formula; symmetry; case; theory; remark; result
ordered Cd₀.₂₅Zn₀.₇₅Se; P-4m2; Se-site Sb (next to 4 Zn), on 1 of 16 sublattice sites; DFT-PBEsol; doubtful: the k-mesh, or the interpolation on it, may be too coarse; "M_tot per cell 0.333 Bohr magnetons; maximum site-projected spin moment 0.077 Bohr magnetons"
La₂PoH₄; R-3m; neutral H monovacancy (10-fold site), 49-atom supercell; DFT-PBEsol; -; "M_tot per cell 1 Bohr magnetons; maximum site-projected spin moment 0.051 Bohr magnetons"
AgNCO; Cmcm; neutral N monovacancy, 32-atom supercell; rev-vdW-DF2; doubtful: the moment doesn't fit the electron count, so bands are partly filled on this k-mesh; "M_tot per cell 0.782 Bohr magnetons; maximum site-projected spin moment 0.126 Bohr magnetons"
Ni2GeO4; Fd-3m; Se substituting for Ni, 12.5% Se; r2SCAN+rVV10; -; "M_tot per cell 14 Bohr magnetons; maximum site-projected spin moment 1.687 Bohr magnetons"
In₂AlN₃; R3; neutral Al monovacancy (site 2 of 2), 24-atom supercell; DFT-PBEsol; doubtful: the moment doesn't fit the electron count, so bands are partly filled on this k-mesh; "M_tot per cell 2.857 Bohr magnetons; maximum site-projected spin moment 0.547 Bohr magnetons"
Mn₅FeNi₄; P4/m; neutral Mn-on-Ni antisite defect, 30-atom supercell; DFT-r2SCAN; -; "M_tot per cell 75.95 Bohr magnetons; maximum site-projected spin moment 3.755 Bohr magnetons"
ordered HgS₀.₂Se₀.₂Te₀.₆; Cm; neutral Hg monovacancy (next to 4 Te), 30-atom supercell; DFT (LDA); doubtful; M_tot per cell 0.001 Bohr magnetons
CsGeO₆I; P312; neutral interstitial F, 27-atom supercell; DFT (LDA); -; "M_tot per cell 1 Bohr magnetons; maximum site-projected spin moment 0.397 Bohr magnetons"
Ga₄Al₃N₃P₄; Cm; neutral Al monovacancy (next to 1 N), 42-atom supercell; r2SCAN+D4; doubtful; "M_tot per cell 0.323 Bohr magnetons; maximum site-projected spin moment 0.024 Bohr magnetons"
Sr₂LaNbN₄; Pmn2₁; neutral Nb monovacancy, 32-atom supercell; LAK; -; M_tot per cell 5 Bohr magnetons
CuSiO₃; P2₁/m; Cu-site Hf, on 1 of 6 sublattice sites; DFT (LDA); "not the ground state; doubtful: the moment doesn't fit the electron count, so bands are partly filled on this k-mesh"; "M_tot per cell 1.611 Bohr magnetons; maximum site-projected spin moment 0.438 Bohr magnetons"
geikielite (MgTiO₃); R-3; Mg-site Cr, on 1 of 14 sublattice sites; r2SCAN+rVV10; -; "M_tot per cell 4 Bohr magnetons; maximum site-projected spin moment 2.796 Bohr magnetons"
ordered YIn₀.₅Al₀.₅N₂; Pm; neutral Y monovacancy (site 1 of 2), 32-atom supercell; vdW-DF; -; "M_tot per cell 3 Bohr magnetons; maximum site-projected spin moment 0.575 Bohr magnetons"
YC₃O₆H₃; R3m; O-site Br (2-fold site), on 1 of 12 sublattice sites; rev-vdW-DF2; -; "M_tot per cell 1 Bohr magnetons; maximum site-projected spin moment 0.340 Bohr magnetons"
IrSn₂; Fm-3m; Sn-site Co, on 1 of 16 sublattice sites; DFT-r2SCAN; doubtful; M_tot per cell 2.323 Bohr magnetons
ordered W₀.₅Mo₀.₅S₂; R3m; Mo-site Al (site 2 of 2), 16.7% Al substitution; vdW-DF2; doubtful; "M_tot per cell 0.219 Bohr magnetons; maximum site-projected spin moment 0.072 Bohr magnetons"